formula & symmetry & system & method & remark & result \\
\hline
ZrHfO$_{4}$ & #7 & gallium at the hafnium position complexed with nitrogen at the oxygen position, polar orthorhombic phase, Hf and Zr in alternate (001) planes, charge +1, spin 1/2, on the O site with 2 Hf and 1 Zr at a mean 2.11 Å, about C1 symmetry, nucleus: Ga with 4 O at 1.86 to 2.15 Å and 1 N at 1.92 Å, part of the defect, 1.92 Å from the atom with the most spin & DD-PBE0 on HSE06 geometries & - & C$_{Q}$(⁶⁹Ga) -43.4 MHz; spin density integrated over the atom's Voronoi cell -0.005 electrons \\
(2×1) dimer reconstruction of silicon (100) bearing one chemisorbed hydrogen atom on each dimer atom & - & reaction Si-H* + BMe3 → Si-BMe2* + CH4 (ligand exchange on a hydrogen-ended surface), slab area 1.18 nm² per cell & r²SCAN+rVV10 & its k-points omit Γ, so the gap may be too wide & E$_{HOMO}$ (slab, vs. vacuum, before reaction) -5.25 eV; vacuum-aligned lowest empty level of the slab before the surface reaction -3.56 eV; highest occupied level of the slab relative to the vacuum level after the reaction and removal of any gaseous product -4.99 eV \\
the first transition state in the aqueous cleavage of the Si-O bond of Si(OH)3-OH by OH⁻ & - & 2 further explicit waters, etchant at 1 mol/L, associative path; at this point: Si-O forms & ωB97M-V/SMD//B3LYP-D4 & - & WBI of the Si–O bond to the leaving group 0.73; IAO partial charge of the central Si 1.89 e; IAO charge on the leaving O -0.94 e; Wiberg index of the developing Si···O bond 0.22 \\
amorphous indium gallium oxide with an atomic In:Ga ratio of 1:5 & - & O atom (bonded to 3 In and 1 Ga; 3.05 Å from the defect) at interstitial H (charge +1; as a hydroxyl; nearest metals Ga at 2.4 Å, Ga at 2.6 Å, Ga at 2.7 Å, In at 2.8 Å and In at 2.9 Å) & HSE06 on r²SCAN geometries & such values missed their lab check; a learned potential made the glass & C_Q(¹⁷O) 2.56 MHz \\
otherwise hydrogen-covered germanium (001)-(2×1) surface & - & reaction AsCl3(g) → AsCl2* + Cl* (dissociative adsorption) at the two atoms of one dimer (bare Ge and bare Ge), periodic surface cell, 2.56 nm² & RPBE//r²SCAN+rVV10 & r2SCAN+rVV10 missed its lab check on barriers; a barrierless path may exist & forward reaction barrier from the adsorbed state 0.04 eV; transition state energy with respect to the isolated reactants 0.07 eV; backward reaction barrier 1.28 eV; effective energy barrier (largest climb from any state to any later state on the path) 0.07 eV \\
2H-MoTe$_{2}$:Ti (P63/mmc, [Ti] = 5.4×10²⁰ cm⁻³, 4.17% of Mo sites) & - & no SOC, bulk layered, periodic neutral dopants at the undoped r2SCAN+rVV10 lattice constants, mm2 site & TASK on r²SCAN+rVV10 geometries & not checked against measurements; another form is close in energy, and other methods may prefer it & shift due to doping of the lowest-energy minority-spin level arising from the splitting of the valence band maximum (VBM) -0.270 eV; spectral weight of the lowest minority-spin level formed by the splitting of the top of the valence band 24 %; dopant-induced shift ΔE of the second-lowest sublevel of the minority-spin valence-band edge 0.060 eV; host VBM character of the second-lowest VBM-derived minority-spin level 30 %; doping-induced energy shift of the third-lowest VBM-derived level, minority spin 0.356 eV; share of the valence band edge spectral weight carried by its third-lowest sublevel, minority spin 37 % \\
clean m-ZrO$_{2}$($\bar{1}$11) & - & C atom (bonded to 2 C and 2 Co) of intact adsorbed dicobalt hexacarbonyl tert-butylacetylene, at a coverage of 0.75/nm² & r²SCAN ΔSCF on r²SCAN+rVV10 geometries & not checked against measurements; at best metastable, as a reacted form is lower & initial-state part of the C 1s shift (relative to C bonded to 2 C and 2 Co in gaseous CCTBA) -0.43 eV \\
conversion of surface-bound N$_{2}$H$_{4}$ to surface-bound NH$_{2}$NH and one H adatom on Ir(211) with acac preadsorbed at an areal density of 1.6 nm⁻² & - & 1.82 nm² cell, acac: acetylacetonate & r²SCAN+rVV10//rev-vdW-DF2 & not checked against measurements; the layer rearranges into a higher form than its reference, and a lower one may exist; the layer has a lower arrangement that the search missed; the search may have missed a lower arrangement of the layer & reaction energy with each species adsorbed separately -0.36 eV \\